[r2SCAN+rVV10] individual Co adatom on Cu(111) at +3% (tensile) in-plane biaxial strain: distance to the nearest Cu atom (at the easiest hop's saddle) = 2.31 Å, height above the clean surface's outermost atom (at the easiest hop's saddle) = 1.75 Å, Bader charge (at the easiest hop's saddle) = 0.17 e, magnitude of its Hirshfeld spin moment (at the easiest hop's saddle) = 2.15 μB